Calculated properties

compound & space group & case & theory & remark & result \\
\hline
V$_{5}$Nb & P-3m1, no. 164 & - & DFT-PBEsol & - & lowest Γ-point phonon frequency excluding acoustic modes (imaginary reported as negative) 140.5 1/cm \\
Pb$_{2}$ZnBeSb$_{2}$As$_{2}$ & P1, no. 1 & - & DFT-PBEsol & - & density of electronic states g(E) within roughly 0.4 eV on either side of the Fermi level 0.180 states/eV per atom; arithmetic mean of the Voigt and Reuss shear moduli 24.40 GPa; aggregate Young's modulus Y (VRH) 63.05 GPa; maximum zone-centre vibrational frequency of the computational cell 514.7 1/cm; Poisson's ratio (Voigt–Reuss–Hill average) 0.292; speed of sound (longitudinal, polycrystalline) 3.524 km/s \\
Ga$_{5}$PAs$_{3}$Sb & R3m, no. 160 & - & r²SCAN+SOC & - & heat of formation -0.39 eV/atom \\
β-strontium carbodiimide & - & applied [11-20]–[0001] shear of +3.6% & HSE06+BSE & - & binding energy E$_{b}$ of the lowest-energy direct exciton 1.326 eV; index of refraction at 589 nm (excitons included) 1.927 \\
Zn$_{2}$Pb$_{2}$MgSe$_{5}$ & I-4m2, no. 119 & - & DFT-PBEsol & - & lowest Γ-point phonon frequency excluding acoustic modes (imaginary reported as negative) -33.29 1/cm \\
AlPd & P2$_{1}$3, no. 198 & - & MEAM (force field) & - & lowest Γ-point phonon frequency excluding acoustic modes (imaginary reported as negative) 92.69 1/cm \\
SrPdF6 & Fm-3m & +3% biaxial strain in the (001) plane & PET-MAD-S 1.6 (machine-learned potential) & without LO-TO splitting & maximum zone-center phonon frequency (no LO-TO splitting) 599 1/cm \\
Mn$_{2}$SiMoC$_{4}$ & P3m1, no. 156 & - & LAK & - & calculated band gap 0.00 eV \\